Computed values

Compound & Space group & System & Method & Remark & Result \\
\hline
SnPt2S4Se2 & P3m1 & - & r2SCAN+D3(BJ) & - & unit cell dimension a 3.637 Å; c 16.44 Å \\
Mn2FeC6N6 & P-31m & neutral N-on-C antisite, 30-atom cell & HSE & - & total spin moment per cell 1 Bohr magnetons; maximum site-projected spin moment 4.375 Bohr magnetons \\
UFe4Al8 & C2/m & Ge substituting for Al (12-fold site), 1 in 16 & HSE & - & D(E) averaged from about 0.4 eV below to about 0.4 eV above E_F 0.346 states/eV per atom; spin polarization near the Fermi level -21.51 %; total spin moment per cell 20.37 Bohr magnetons; maximum site-projected spin moment 2.480 Bohr magnetons \\
Cd5Zn2S7 & Cm & - & r²SCAN & - & unit cell dimension a 13.40 Å; lattice parameter b 4.032 Å; c 12.28 Å \\
CaLa2Se4 & P2/m & - & r²SCAN & - & unit cell dimension a 7.212 Å; lattice parameter b 4.373 Å; c 7.482 Å \\
CsK2Cl3 & Immm & (010) surface, 6.6 Å film & HSE12 & doubtful: it includes the strain energy of another functional's geometry & γ_surf 0.09 J/m² \\
orthorhombic RhSn4 & Ccce, #68 & (1 1 0) slab, 8.3-Å-thick slab & r²SCAN & - & D(E) averaged from about 0.2 eV below to about 0.2 eV above E_F 0.487 states/eV per atom \\
monoclinic Bi2Sb4S4Te5 & Cm, #8 & 2D form, layer number N = 1 & HSE06+D3(BJ) & - & electron band mass 0.14 m_e \\